amorphous SiO2 with 4.1 OH/nm², MoOCl4 adsorbed on a full inhibitor layer of butylphosphonic acid (bound by BuPO3H2 + OH* → PC4H10O3* + H2O; 3.4 per nm²), less one molecule per cell,, 1.45 nm² cell
functional: transition-state theory on rev-vdW-DF2//r²SCAN+rVV10
remark: not checked against measurements; one patch of a glass that a learned potential made; the slab has a lower form; with estimated vibrations
Arrhenius activation energy of molecular desorption (400 °C): 1.27 eV
log10 of the rate constant of molecular desorption in s⁻¹ (250 °C): 5.9
log10 of the rate constant of molecular desorption in s⁻¹ (400 °C): 8.6
log10 of the rate constant of molecular desorption in s⁻¹ (550 °C): 10.3

amorphous HfO2 with 6.7 OH/nm², HfCl4 adsorbed on a full inhibitor layer of CF3COOH (bound by CF3COOH + OH* → C2O2F3* + H2O; 4.2 per nm²), less one molecule per cell,, 1.19 nm² cell
functional: transition-state theory on optB88-vdW//r²SCAN+rVV10
remark: not checked against measurements; one patch of a glass that a learned potential made; with estimated vibrations
Arrhenius activation energy of molecular desorption (250 °C): 0.81 eV
log10 of the rate constant of molecular desorption in s⁻¹ (150 °C): 8.6
log10 of the rate constant of molecular desorption in s⁻¹ (250 °C): 10.4
log10 of the rate constant of molecular desorption in s⁻¹ (350 °C): 11.7

amorphous TiO2 with 4.1 OH/nm², H2O adsorbed on a full inhibitor layer of acetylacetone (enol) (bound by Hacac + OH* → C5H7O2* + H2O; 2.0 per nm²), 1.46 nm² cell
functional: transition-state theory on HSE06-D3(BJ)//r²SCAN+rVV10
remark: r2SCAN+rVV10 missed its lab check on layers' densities and losses; one patch of a glass that a learned potential made
Arrhenius activation energy of molecular desorption (250 °C): 0.56 eV
log10 of the rate constant of molecular desorption in s⁻¹ (150 °C): 9.2
log10 of the rate constant of molecular desorption in s⁻¹ (250 °C): 10.5
log10 of the rate constant of molecular desorption in s⁻¹ (350 °C): 11.3
log10 of the rate constant of molecular desorption in s⁻¹ (450 °C): 11.9

β-Si3N4(0001) with 6.0 OH and 6.0 NH per nm², tetrakis(dimethylamido)hafnium adsorbed on a full inhibitor layer of bis(dimethylamino)dimethylsilane (bound by SiMe2(NMe2)2 + H* → SiC4H12N* + C2H7N; 2.0 per nm²), less one molecule per cell,, 1.50 nm² cell
functional: transition-state theory on r²SCAN+rVV10
remark: not checked against measurements; the slab has a lower form; with estimated vibrations
Arrhenius activation energy of molecular desorption (250 °C): 1.05 eV
log10 of the prefactor of molecular desorption in s⁻¹ (250 °C): 19.1
log10 of the rate constant of molecular desorption in s⁻¹ (150 °C): 6.6
log10 of the rate constant of molecular desorption in s⁻¹ (250 °C): 9.0
log10 of the rate constant of molecular desorption in s⁻¹ (350 °C): 10.6

native oxide of Co metal (wurtzite CoO(0001) model, 5.7 bridging OH groups per nm²), MoCl5 adsorbed on a full inhibitor layer of acetic acid (bound by AcOH + OH* → C2H3O2* + H2O; 5.7 per nm²), 1.40 nm² cell
functional: transition-state theory on optB88-vdW//r²SCAN+rVV10
remark: not checked against measurements; its electronic state is in doubt; the adsorbed precursor is ionized, so this holds only at about one per cell; this method nearly closes the oxide's gap; with estimated vibrations
Arrhenius activation energy of molecular desorption (400 °C): 0.97 eV
log10 of the rate constant of molecular desorption in s⁻¹ (250 °C): 7.2
log10 of the rate constant of molecular desorption in s⁻¹ (400 °C): 9.3
log10 of the rate constant of molecular desorption in s⁻¹ (550 °C): 10.6

W(110) (clean surface), MoOF4 adsorbed on a full inhibitor layer of acetylacetone (enol) (bound by Hacac → C5H7O2* + ½ H2; 2.7 per nm²), 1.48 nm² cell
functional: transition-state theory on rev-vdW-DF2//r²SCAN+rVV10
remark: not checked against measurements; the adsorbed precursor is ionized, so this holds only at about one per cell; with estimated vibrations
Arrhenius activation energy of molecular desorption (400 °C): 0.77 eV
log10 of the rate constant of molecular desorption in s⁻¹ (250 °C): 8.4
log10 of the rate constant of molecular desorption in s⁻¹ (400 °C): 10.1
log10 of the rate constant of molecular desorption in s⁻¹ (550 °C): 11.2

amorphous Al2O3 with 7.2 OH per nm², dicarbonyl(methylcyclopentadienyl)(nitrosyl)molybdenum adsorbed on a full inhibitor layer of bis(dimethylamino)dimethylsilane (bound by SiMe2(NMe2)2 + H* → SiC4H12N* + C2H7N; 1.8 per nm²), less one molecule per cell,, 1.11 nm² cell
functional: transition-state theory on HSE06-D3(BJ)//r²SCAN+rVV10
remark: not checked against measurements; one patch of a glass that a learned potential made; the slab has a lower form; with estimated vibrations
Arrhenius activation energy of molecular desorption (250 °C): 1.05 eV
log10 of the rate constant of molecular desorption in s⁻¹ (150 °C): 6.7
log10 of the rate constant of molecular desorption in s⁻¹ (250 °C): 9.1
log10 of the rate constant of molecular desorption in s⁻¹ (350 °C): 10.7

Ru(0001) (clean surface), tetrakis(dimethylamido)hafnium adsorbed on a full inhibitor layer of pivalic acid (bound by tBuCOOH → C5H9O2* + ½ H2; 3.8 per nm²), less one molecule per cell,, 1.57 nm² cell
functional: transition-state theory on r²SCAN+rVV10
remark: not checked against measurements; with estimated vibrations
Arrhenius activation energy of molecular desorption (250 °C): 1.07 eV
log10 of the prefactor of molecular desorption in s⁻¹ (250 °C): 19.1
log10 of the rate constant of molecular desorption in s⁻¹ (150 °C): 6.3
log10 of the rate constant of molecular desorption in s⁻¹ (250 °C): 8.7
log10 of the rate constant of molecular desorption in s⁻¹ (350 °C): 10.4

bare Co(0001), HfCl4 adsorbed, 0.84 nm² cell
functional: transition-state theory on optB88-vdW//r²SCAN+rVV10
remark: not checked against measurements
Arrhenius activation energy of molecular desorption (250 °C): 1.75 eV
log10 of the rate constant of molecular desorption in s⁻¹ (150 °C): -4.2
log10 of the rate constant of molecular desorption in s⁻¹ (250 °C): -0.1
log10 of the rate constant of molecular desorption in s⁻¹ (350 °C): 2.5
log10 of the rate constant of molecular desorption in s⁻¹ (450 °C): 4.5

clean C54-TiSi2(001), tetrakis(dimethylamido)hafnium adsorbed on a full inhibitor layer of pyridine (bound by pyridine → C5H4N* + H*; 3.8 per nm²), less one molecule per cell,, 1.57 nm² cell
functional: transition-state theory on r²SCAN+rVV10
remark: not checked against measurements; the slab has a lower form; with estimated vibrations
Arrhenius activation energy of molecular desorption (250 °C): 0.84 eV
log10 of the prefactor of molecular desorption in s⁻¹ (250 °C): 19.1
log10 of the rate constant of molecular desorption in s⁻¹ (150 °C): 9.1
log10 of the rate constant of molecular desorption in s⁻¹ (250 °C): 11.0
log10 of the rate constant of molecular desorption in s⁻¹ (350 °C): 12.3

Mo(110) (clean surface), MoO2Cl2 adsorbed on a full inhibitor layer of butyl(dimethylamino)dimethylsilane (bound by SiMe2(nBu)(NMe2) → SiC8H20N* + ½ H2; 2.0 per nm²), 1.54 nm² cell
functional: transition-state theory on r²SCAN+rVV10
remark: not checked against measurements; the adsorbed precursor is ionized, so this holds only at about one per cell; with estimated vibrations
Arrhenius activation energy of molecular desorption (400 °C): 1.07 eV
log10 of the prefactor of molecular desorption in s⁻¹ (400 °C): 16.4
log10 of the rate constant of molecular desorption in s⁻¹ (250 °C): 6.1
log10 of the rate constant of molecular desorption in s⁻¹ (400 °C): 8.4
log10 of the rate constant of molecular desorption in s⁻¹ (550 °C): 9.9

OH-covered Cu2O(100) (5.6 bridging OH per nm²), a model for native Cu oxide, (2,4-dimethylpentadienyl)(ethylcyclopentadienyl)ruthenium adsorbed, 1.43 nm² cell
functional: transition-state theory on optB88-vdW//r²SCAN+rVV10
remark: not checked against measurements; crowded by its periodic images
Arrhenius activation energy of molecular desorption (250 °C): 1.08 eV
log10 of the rate constant of molecular desorption in s⁻¹ (150 °C): 5.0
log10 of the rate constant of molecular desorption in s⁻¹ (250 °C): 7.5
log10 of the rate constant of molecular desorption in s⁻¹ (350 °C): 9.1
log10 of the rate constant of molecular desorption in s⁻¹ (450 °C): 10.3

hydroxylated m-ZrO2(-111) surface (4.5 bridging OH/nm²), trichloro(cyclopentadienyl)hafnium adsorbed, 1.33 nm² cell
functional: transition-state theory on ωB97M-V//r²SCAN+rVV10
remark: not checked against measurements; includes a rearrangement of the surface
Arrhenius activation energy of molecular desorption (250 °C): 3.08 eV
log10 of the rate constant of molecular desorption in s⁻¹ (150 °C): -17.7
log10 of the rate constant of molecular desorption in s⁻¹ (250 °C): -10.7
log10 of the rate constant of molecular desorption in s⁻¹ (350 °C): -6.0
log10 of the rate constant of molecular desorption in s⁻¹ (450 °C): -2.6

Cu(111) (clean surface), trihydrido(trimethylamine)aluminium adsorbed, 0.88 nm² cell
functional: transition-state theory on optB88-vdW//r²SCAN+rVV10
remark: not checked against measurements
Arrhenius activation energy of molecular desorption (250 °C): 1.34 eV
log10 of the rate constant of molecular desorption in s⁻¹ (150 °C): 1.0
log10 of the rate constant of molecular desorption in s⁻¹ (250 °C): 4.1
log10 of the rate constant of molecular desorption in s⁻¹ (350 °C): 6.2
log10 of the rate constant of molecular desorption in s⁻¹ (450 °C): 7.6

Mo native oxide, modeled as a-MoO3 with 4.1 OH/nm², Mo(CO)6 adsorbed, 1.46 nm² cell
functional: transition-state theory on r²SCAN+rVV10
remark: not checked against measurements; one patch of a glass that a learned potential made
Arrhenius activation energy of molecular desorption (250 °C): 0.61 eV
log10 of the prefactor of molecular desorption in s⁻¹ (250 °C): 16.9
log10 of the rate constant of molecular desorption in s⁻¹ (150 °C): 9.7
log10 of the rate constant of molecular desorption in s⁻¹ (250 °C): 11.1
log10 of the rate constant of molecular desorption in s⁻¹ (350 °C): 12.0
log10 of the rate constant of molecular desorption in s⁻¹ (450 °C): 12.7

AlN(0001) (3 NH2 + 1 NH3 on every four surface Al atoms) with the surface product of N-H* + MoO2Cl2 → N-MoO2Cl* + HCl, H2 adsorbed, 1.00 nm² cell
functional: transition-state theory on ωB97M-V//r²SCAN+rVV10
remark: not checked against measurements; the polar slab has an unscreened field; the precursor's own reaction is doubtful; the reference surface relaxed to a lower form
Arrhenius activation energy of molecular desorption (250 °C): 0.02 eV
log10 of the rate constant of molecular desorption in s⁻¹ (150 °C): 12.3
log10 of the rate constant of molecular desorption in s⁻¹ (250 °C): 12.4
log10 of the rate constant of molecular desorption in s⁻¹ (350 °C): 12.4
log10 of the rate constant of molecular desorption in s⁻¹ (450 °C): 12.4

amorphous WO3 with 4.1 OH per nm² (a model of tungsten's native oxide), tricarbonyl(trimethylenemethane)ruthenium adsorbed on a full inhibitor layer of acetic acid (bound by AcOH + OH* → C2H3O2* + H2O; 3.4 per nm²), less one molecule per cell,, 1.46 nm² cell
functional: transition-state theory on r²SCAN+rVV10
remark: not checked against measurements; one patch of a glass that a learned potential made; with estimated vibrations
Arrhenius activation energy of molecular desorption (250 °C): 0.67 eV
log10 of the prefactor of molecular desorption in s⁻¹ (250 °C): 17.6
log10 of the rate constant of molecular desorption in s⁻¹ (150 °C): 9.6
log10 of the rate constant of molecular desorption in s⁻¹ (250 °C): 11.1
log10 of the rate constant of molecular desorption in s⁻¹ (350 °C): 12.1

bare TiN(100), bis(tert-butylimido)bis(dimethylamido)molybdenum adsorbed on a full inhibitor layer of acetylacetone (enol) (bound by Hacac → C5H7O2* + ½ H2; 3.4 per nm²), 1.78 nm² cell
functional: transition-state theory on optB88-vdW//r²SCAN+rVV10
remark: not checked against measurements; its electronic state is in doubt; with estimated vibrations
Arrhenius activation energy of molecular desorption (250 °C): 0.94 eV
log10 of the rate constant of molecular desorption in s⁻¹ (150 °C): 8.5
log10 of the rate constant of molecular desorption in s⁻¹ (250 °C): 10.7
log10 of the rate constant of molecular desorption in s⁻¹ (350 °C): 12.1

amorphous Ta2O5 with 4.7 OH/nm², bis(ethylcyclopentadienyl)ruthenium adsorbed on a full inhibitor layer of trimethoxy(propyl)silane (bound by Si(nPr)(OMe)3 + H* → SiC5H13O2* + CH4O; 1.6 per nm²), 1.27 nm² cell
functional: transition-state theory on optB88-vdW//r²SCAN+rVV10
remark: not checked against measurements; one patch of a glass that a learned potential made; the slab has a lower form; with estimated vibrations
Arrhenius activation energy of molecular desorption (250 °C): 1.11 eV
log10 of the rate constant of molecular desorption in s⁻¹ (150 °C): 5.0
log10 of the rate constant of molecular desorption in s⁻¹ (250 °C): 7.6
log10 of the rate constant of molecular desorption in s⁻¹ (350 °C): 9.3

H-passivated Ge(100)-2×1 with each dimer atom bonded to one H, SnCl4 adsorbed, 1.28 nm² cell
functional: transition-state theory on HSE06-D3(BJ)//r²SCAN+rVV10
remark: not checked against measurements
Arrhenius activation energy of molecular desorption (250 °C): 0.53 eV
log10 of the rate constant of molecular desorption in s⁻¹ (150 °C): 9.7
log10 of the rate constant of molecular desorption in s⁻¹ (250 °C): 10.9
log10 of the rate constant of molecular desorption in s⁻¹ (350 °C): 11.7
log10 of the rate constant of molecular desorption in s⁻¹ (450 °C): 12.3

Rh(111) (clean surface), HfCl4 adsorbed, 0.99 nm² cell
functional: transition-state theory on optB88-vdW//r²SCAN+rVV10
remark: not checked against measurements; its electronic state is in doubt; r2SCAN+rVV10's magnetism here may be an artefact
Arrhenius activation energy of molecular desorption (250 °C): 2.03 eV
log10 of the rate constant of molecular desorption in s⁻¹ (150 °C): -7.1
log10 of the rate constant of molecular desorption in s⁻¹ (250 °C): -2.4
log10 of the rate constant of molecular desorption in s⁻¹ (350 °C): 0.7
log10 of the rate constant of molecular desorption in s⁻¹ (450 °C): 2.9